Simulation summary

Task: estimate the harmonic transition-state theory on optB88-vdW//rev-vdW-DF2 result for CH3CH2CH3* → CH3CH2CH2* + H* on Al/Cu-terminated θ-CuAl2(101) (remark: the same calculation in rev-vdW-DF2 missed its lab check on barriers).
Answer: log10 k_fwd (s⁻¹) at 200 °C -4.3, log10 k_fwd (s⁻¹) at 300 °C -1.5, log10 k_fwd (s⁻¹) at 400 °C 0.4, log10 kb (s⁻¹ per site, unit coverages) at 300 °C 0.3 and log10 of the reactive sticking probability at 300 °C -13.7

Q: What does harmonic transition-state theory on rev-vdW-DF2 give for the MoSi2(110) surface step SiFN(CH3)2(a) → SiN(CH3)2(a) + F(a) (tetragonal phase, Mo/Si-terminated) (remark: this method missed its lab check on barriers)?
A: The log10 k_fwd (s⁻¹) at 200 °C is 4.4, the log10 k_fwd (s⁻¹) at 300 °C is 5.9, the log10 k_fwd (s⁻¹) at 400 °C is 6.9 and the log10 kb (s⁻¹ per site, unit coverages) at 300 °C is 10.2.

Task: estimate the harmonic transition-state theory on r2SCAN+rVV10//rev-vdW-DF2 result for the reaction Ti(CH3)2Cp2* → Ti(cyclo[CCHCHCHCH])(CH3)2(Cp)* + H* on Si-terminated C54-TiSi2(111) precovered with 3.9 N(CH3)2 per nm² (1.82 nm² cell) (remark: the same calculation in rev-vdW-DF2 missed its lab check on clean surfaces' barriers; the surface itself rearranges; the layer rearranges into a higher form than its reference, and a lower one may exist; the search may have missed a lower arrangement of the layer; the barrier may be far too high, as the top wasn't joined to the reactant; no saddle, as the path falls straight to the products; may be too fast, as any rise to the separated fragments isn't counted).
Answer: log10 k_fwd (s⁻¹) at 200 °C -12.4, log10 k_fwd (s⁻¹) at 300 °C -8.1, log10 k_fwd (s⁻¹) at 400 °C -5.1 and decadic logarithm of the reactive sticking coefficient at 300 °C in the absence of blocking by the layer -20.6

Task: estimate the harmonic transition-state theory on rev-vdW-DF2 result for hydrogen loss from adsorbed (CH3)3CNH2 ((CH3)3CNH2* → CH3C(CH2)(CH3)NH2* + H*) on the Ir(111) slab carrying 1.9 preadsorbed C5H4Me groups per nm² (supercell area of 1.61 nm²) (remark: this method missed its lab check on clean surfaces' barriers; may be too fast, as any rise to the separated fragments isn't counted).
Answer: log10 k_fwd (s⁻¹) at 200 °C 4.1, log10 k_fwd (s⁻¹) at 300 °C 5.5 and log10 k_fwd (s⁻¹) at 400 °C 6.6